Computed values

Ni8Al4BiSb3 (Cm) was studied in PET-OMat-S (machine-learned potential), where its bulk modulus equals 115 GPa. GeSb2STe3 (R3m) was studied in AM05 (remark: doubtful: the gap is so narrow that the bands may be inverted), where its electron effective mass equals 0.15 m_e. Within r²SCAN, the (100) surface of SnGeO4 (P-421m) (6.9 Å film) is found to have an electron affinity of 6.13 eV. Within PBE, a (11-20) slab of ordered CdSe0.5Te0.5 (P3m1) (4.4 Å film) is found to have an electron affinity of 3.09 eV. Within SevenNet-l3i5 (machine-learned potential), HfGeSi2O8 (C222) is found to have a volume of 10.6 Å³/atom. Within PBEsol, the (001) surface of CaI2 (Pnnm) (9.1 Å film) is found to have an ionization potential of 6.23 eV. Within HSE06@PBE, a neutral Si-on-Pb antisite in PbSiO3 (Pm-3m) (40-atom cell) is found to have a calculated widest gap near the Fermi level of 2.809 eV and a calculated gap between filled and empty levels of 2.809 eV. Within SevenNet-0 (machine-learned potential), a neutral Se self-interstitial (Se_i) in CdI2-type platinum diselenide (27-atom cell, Pt-rich) (remark: doubtful: it includes the strain energy of another functional's geometry) is found to have a formation energy of 3.02 eV.